compound, system, method, remark, result
reaction Al(CH3CH(CH2)CH3)F2* → Al(CH3CH(CH2)CH3)F* + F* on Al-terminated D023-ZrAl3(110), -, harmonic transition-state theory on rev-vdW-DF2, this method missed its lab check on barriers, log10(k_f/s⁻¹) at 200 °C 8.1; log10(k_f/s⁻¹) at 300 °C 9.0; log10(k_f/s⁻¹) at 400 °C 9.6; log10 of the reverse reaction rate per site in s⁻¹ at unit coverages and 300 °C 10.9; log₁₀ of the surface reaction probability per collision from the gas phase at 300 °C 0.0
step MoI4* + Si* → MoI3* + SiI* on Mo(110) with a preadsorbed Si coverage of 10.7 nm⁻², 1.12 nm² cell, harmonic transition-state theory on r2SCAN+rVV10//rev-vdW-DF2, "the same calculation in rev-vdW-DF2 missed its lab check on clean surfaces' barriers; an adsorbed state may be short-lived; a lower path, on which other bonds change too, may exist; may be too fast, as any rise to the separated fragments isn't counted", "log10 of the forward rate constant in s⁻¹ at 200 °C, per site at unit coverages 6.0; log10 of the forward rate constant in s⁻¹ at 300 °C, per site at unit coverages 7.1; log10 of the forward rate constant in s⁻¹ at 400 °C, per site at unit coverages 7.9"